Simulation summary

At the an optimally tuned hybrid with spin-orbit coupling level, Sr2PbO4-type cadmium stannate (on the r2SCAN structure) shows a computed Eg of 2.38 eV.